- BiFeMnO6Sr in R3, -4.5% [0001] uniaxial strain: DFT-LDA net magnetic moment μ 0.8 Bohr magnetons per atom
- MoReS8W2 in P-6m2: HSE03 net magnetic moment μ 0.1 Bohr magnetons per atom
- Sb2Se3V3 in P-62m, +2.4% [0001] uniaxial strain: DFT (PBEsol) net magnetic moment μ 0.4 Bohr magnetons per atom
- NbMnB in Fmmm: r2SCAN meta-GGA net magnetic moment μ 0.7 Bohr magnetons per atom